According to RPBE, B diffusion along the Si-terminated 3C-SiC(111)/Ir(111) coincidence interface (4:3 surface unit cells, twist angle 30°, in-plane strain in SiC of 1.9% and 1.9%) (remark: the same calculation in r2SCAN missed its lab check; an idealized interface) has a diffusion barrier of interstitial B along [1̄01] of 1.99 eV and a diffusion barrier of interstitial B along [12̄1] of 1.99 eV.
At the r2SCAN level, B diffusion along the Σ5 (001) twist grain boundary in fcc Ir (remark: this method missed its lab check) shows a diffusion barrier of interstitial B along [1̄30] of 1.81 eV.